Computed values

crystal & symmetry & case & method & remark & result \\
\hline
CoPt$_4$Ni$_4$ & I4/mmm, tetragonal & - & PBEsol & - & net moment 0.67 μB per atom \\
In$_4$GaAl$_2$As$_7$ & R3m, rhombohedral & neutral Ga antisite on the In site (site 4 of 4), 42-atom cell & r²SCAN & - & calculated widest gap near the Fermi level 0.394 eV; calculated gap between filled and empty levels 0.394 eV \\
ZrAuInSn & Pmmm, orthorhombic & neutral In vacancy, 32-atom cell, from the pure elements & PBEsol & - & defect formation energy 0.58 eV \\
TiAsSe4 & P2/m & - & r2SCAN+D3(BJ) & - & volume 22.7 Å³ per atom \\
LiSnBr3 & P21/m & (010) surface, 6.5 Å film & HISS & doubtful: it includes the strain energy of another functional's geometry & surface energy 0.15 J/m² \\
Al$_3$P$_2$As & P3m1, trigonal & neutral As vacancy, 24-atom cell & PBEsol+D3(BJ) & doubtful: the moment doesn't fit the electron count, so bands are partly filled on this k-mesh & net spin moment of the cell 0.704 μB; largest spin moment on one atom 0.045 μB \\
Mg$_5$In & C2, monoclinic & - & PBEsol & - & density of states within about 0.4 eV of the Fermi level 0.409 states/eV per atom \\
SrCaS$_2$O$_8$ & P-3m1, trigonal & Cl on the O site (1-fold site), 1 in 24 & AM05 & - & net spin moment of the cell 1 μB; largest spin moment on one atom 0.260 μB \\
A15 Ti$_3$Au & - & Ni on the Au site, 25% Ni & r²SCAN & - & density of states within about 0.4 eV of the Fermi level 1.065 states/eV per atom \\
(11-20)-oriented TiCo$_2$Al$_2$ surface & R3m, rhombohedral & 8.2 Å film & r²SCAN & doubtful: the cells may differ in a second way, such as a distortion that only some of them made, so their differences needn't come from the stated change & net moment 0.36 μB per atom \\
Rh$_2$NiSn & Fm-3m, cubic & Pt on the Ni site, 1 in 8 & r²SCAN & doubtful: the cells may be in different spin or electronic states, so their differences needn't come from the stated change & substitution energy -0.07 eV \\
(101)-oriented LaCoSb$_2$ surface & P4/nmm, tetragonal & 11.9 Å film & r²SCAN & - & surface energy 0.79 J/m² \\
(100)-oriented FeAuZn surface & P4/nmm, tetragonal & 11.8 Å film & HSE12s & - & work function 4.01 eV \\
La$_2$Pt$_4$Al$_3$Si & P-4m2, tetragonal & neutral Pt self-interstitial, 30-atom cell, from the pure elements & PET-OMAD-S (machine-learned potential) & - & defect formation energy 0.76 eV \\
Ba$_3$FeO$_4$ & R-3c, rhombohedral & Al on the Fe site, 1 in 4 & r²SCAN & doubtful: the moment doesn't fit the electron count, so bands are partly filled on this k-mesh & calculated widest gap near the Fermi level 1.750 eV; calculated gap between filled and empty levels 0.000 eV \\
In$_2$Ga$_2$P$_3$As & - & (11-20) film, about 10 Å thick (on the ordered crystal's own axes), with N for the outermost As & HSE06 & - & ionization potential 5.54 eV \\
MgY$_4$Te$_5$ & I4/m, tetragonal & - & PBEsol & - & lowest optical phonon at the zone centre (negative if imaginary) 16.26 cm⁻¹ \\
Hf$_3$Zr$_3$GaBi$_2$ & P-62m, hexagonal & - & LDA & doubtful: it includes the strain energy of another functional's geometry & energy of mixing from Hf6GaBi2 and Zr6GaBi2 in the P-62m structure -40.67 meV/atom \\
Ba3In2Ge4 & C2/m & (110) surface, 8.4 Å film & LDA & - & density of states within about 0.2 eV of the Fermi level 0.396 states/eV per atom \\
Hf$_2$Zr$_2$SiC$_2$ & Cmcm, orthorhombic & - & vdW-DF3-opt2 & - & volume 15.6 Å³ per atom \\
YbCuSb2 & P4/nmm & - & r2SCAN+D4 & doubtful: it includes the strain energy of another functional's geometry & energy of formation -0.62 eV per atom \\
Cu3Sn & P63/mmc & - & BEEF-vdW & - & density of states within about 0.2 eV of the Fermi level 0.255 states/eV per atom \\
CuAg$_3$Zn$_2$Si$_2$S$_8$ & C2, monoclinic & - & PBEsol & - & hole mass (harmonic mean over directions) 0.690 m_e; shear modulus (Hill average) 24.82 GPa; Young's modulus (Hill average) 67.28 GPa; highest zone-centre vibration of the computed cell 508.7 cm⁻¹; energy of mixing from Cu2ZnSiS4 and Ag2ZnSiS4 in the I-4 structure 3.983 meV/atom; Poisson's ratio (Hill average) 0.355 \\
Ag$_2$HgSiSe$_2$Te$_2$ & C2, monoclinic & neutral Se antisite on the Si site, 32-atom cell & vdW-DF2 & - & calculated widest gap near the Fermi level 0.451 eV; calculated gap between filled and empty levels 0.451 eV \\
Ca2RhPt3 & R-3m & neutral O interstitial, 24-atom cell & LDA & - & density of states within about 0.4 eV of the Fermi level 0.529 states/eV per atom \\
VWRh$_6$ & P-6m2, hexagonal & Ti on the vanadium site, 1 in 6 & PBEsol & - & density of states within about 0.4 eV of the Fermi level 0.675 states/eV per atom \\
pyrite-type iridium oxide & - & Pd on the Ir site, 1 in 16 & r2SCAN+SOC & - & substitution energy 1.22 eV \\
Y$_2$RhSi$_2$ & C2/m, monoclinic & Pt on the Rh site, 1 in 6 & WC & doubtful: it includes the strain energy of another functional's geometry & substitution energy -0.27 eV \\
Y2NiAl4Si2 & I4/mmm & - & vdW-DF2 & doubtful & density of states within about 0.2 eV of the Fermi level 0.366 states/eV per atom \\
(10-10)-oriented Y$_2$Pt$_4$InGa surface & P-3m1, trigonal & 7.7 Å film & r²SCAN & doubtful & density of states within about 0.2 eV of the Fermi level 0.427 states/eV per atom \\
HgZn$_3$Se$_3$Te & Pm, monoclinic & - & Stillinger-Weber (force field) & - & shear modulus (Hill average) 27.48 GPa; Young's modulus (Hill average) 72.42 GPa; Poisson's ratio (Hill average) 0.318 \\
Hf$_5$Ru$_4$In & P4/mmm, tetragonal & - & SCAN+rVV10 & - & density of states within about 0.2 eV of the Fermi level 0.394 states/eV per atom \\